{"compound": "rhombohedral Co3GeRuSi3", "space_group": "R3, no. 146", "method": "MACE-MPA-0 (machine-learned potential)", "heat of formation [eV per atom]": -0.51}
{"compound": "tetragonal ordered GeZr0.5Ti0.5O3", "space_group": "I4mm, no. 107", "method": "SevenNet-0 (machine-learned potential)", "heat of formation [eV per atom]": -2.22}